{"compound": "Zn2GaNO2 (100)", "space_group": "Cmc2_1", "system": "4.8 Å film", "method": "DFT-LDA", "remark": "doubtful: it includes the strain energy of another functional's geometry", "specific surface energy [J/m²]": 1.1}
{"compound": "PdSe", "space_group": "P4_2/m", "method": "r2SCAN-L", "electronic density of states near the Fermi level (within about 0.4 eV) [states/eV per atom]": 0.405}
{"compound": "Mn4CuAl5 (110)", "space_group": "P4/mmm", "system": "7.8 Å film", "method": "r2SCAN meta-GGA", "total magnetic moment per atom [μB per atom]": 1.3}
{"compound": "LaSe2", "space_group": "P21/c", "system": "Te substituting for Se (next to 1 Se), 1 in 16", "method": "r2SCAN meta-GGA", "lattice constant a [Å]": 8.657, "unit-cell parameter b [Å]": 4.303, "cell parameter along the c axis [Å]": 8.613, "average distance from the dopant site to its nearest neighbor [Å]": 2.658, "change in average atomic volume [%]": 1.325}
{"compound": "LaCr2Si2C", "space_group": "P4/mmm", "method": "HSE06 hybrid DFT", "electronic density of states near the Fermi level (within about 0.4 eV) [states/eV per atom]": 0.352}
{"compound": "NaCl-type SnTe", "system": "point defect Cl(Te), 1 in 16", "method": "HSE06 hybrid DFT", "remark": "doubtful: it includes the strain energy of another functional's geometry", "substitution energy [eV]": 0.2}
{"compound": "ScHfGa6", "space_group": "P4/mmm", "system": "neutral point defect Sc(Ga) (next to 8 Ga and 4 Hf), 32-atom cell, from the pure elements", "method": "DFT (PBEsol)", "remark": "doubtful", "ΔEf [eV]": -0.2}
{"compound": "SrCaTe4", "space_group": "P4/nbm", "method": "HSE06 hybrid DFT", "crystallographic density Dx [g cm⁻³]": 5.335, "avg. NN distance rNN [Å]": 2.974, "lattice constant a [Å]": 6.944, "cell parameter along the c axis [Å]": 8.238, "mean separation ⟨d⟩ between strontium and its 8 closest neighbors [Å]": 3.437}